DFT results

CaAg4O3 (P-1)
functional: r2SCAN
formation energy: -0.9 eV atom⁻¹

W6B (#38)
functional: r2SCAN
formation energy: 0.0 eV atom⁻¹

AuHf2O5 (P21/c)
functional: r2SCAN+U
formation energy: -2.9 eV atom⁻¹

Be2TeSe (#115)
functional: r2SCAN+rVV10
formation energy: -0.7 eV atom⁻¹

NiMo5P2 (#5)
functional: r2SCAN+rVV10
formation energy: -0.3 eV atom⁻¹

HfMg3O5 (#2)
functional: r2SCAN
formation energy: -3.2 eV atom⁻¹

CrB2 (P63/mmc)
functional: r2SCAN
formation energy: -0.3 eV atom⁻¹
experimental value: CrB2 (P6/mmm): formation enthalpy -30 kcal/mol (298 K)

FeMn2LiTe4 (#121)
functional: r2SCAN+rVV10
formation energy: -0.5 eV atom⁻¹